orthorhombic Ag₄MgNi₂Pd₂ (Immm, no. 71) was studied in WC, where its density of states within about 0.4 eV of the Fermi level equals 0.975 states/eV per atom.

Within HSE06, rhombohedral C₅Mo₂Si₂Ti (R3m, no. 160) is found to have a density of states within about 0.4 eV of the Fermi level of 0.304 states/eV per atom.

Within MS0, cubic AgCr₄Te₈Zn (F4̄3m, no. 216) is found to have a density of states within about 0.4 eV of the Fermi level of 0.246 states/eV per atom, a spin polarisation near the Fermi level of 21.70 % and a largest spin moment on one atom of 3.077 μB.

Within r2SCAN, hexagonal AsC₂GaTi₄ (P6̄m2, no. 187) is found to have a density of states within about 0.4 eV of the Fermi level of 0.470 states/eV per atom.

The neutral Mo vacancy (site 1 of 2) in trigonal C₄MoSiTi₂ (P3m1, no. 156) (48-site supercell) was studied in r²SCAN+SOC, where its density of states within about 0.4 eV of the Fermi level equals 0.308 states/eV per atom.

tetragonal Co₈HfRu₂Zr (P4̄m2, no. 115) was studied in mBEEF, where its density of states within about 0.4 eV of the Fermi level equals 0.919 states/eV per atom, its spin polarisation near the Fermi level equals -50.58 % and its largest spin moment on one atom equals 1.718 μB.

orthorhombic Ag₅Pd (Cmmm, no. 65) was studied in optB88-vdW, where its density of states within about 0.4 eV of the Fermi level equals 0.274 states/eV per atom.

Within HSE06, cubic iron(II,III) oxide is found to have a density of states within about 0.4 eV of the Fermi level of 0.192 states/eV per atom, a spin polarisation near the Fermi level of -100 % and a largest spin moment on one atom of 4.012 μB. Experiment gives Fe3O4 (Fd-3m) an ordered moment of 3.82 μB (for Fe, A site, polarized neutron diffraction).

Within PBEsol, orthorhombic Cd₄S₄SeSn₄Te₃ (Fmm2, no. 42) is found to have a density of states within about 0.4 eV of the Fermi level of 0.179 states/eV per atom.

Within LDA, Co at the Pt position in tetragonal LaMg₂Pt₂ (I4/mmm, no. 139) (site fraction 1/10) is found to have a density of states within about 0.4 eV of the Fermi level of 0.528 states/eV per atom.

Within LDA, Cd at the Co position in tetragonal CoFeMn₂N₄ (I4̄, no. 82) (site fraction 1/4) is found to have a density of states within about 0.4 eV of the Fermi level of 0.755 states/eV per atom.

AlB2-type tantalum diboride was studied in optB88-vdW, where its density of states within about 0.4 eV of the Fermi level equals 0.327 states/eV per atom.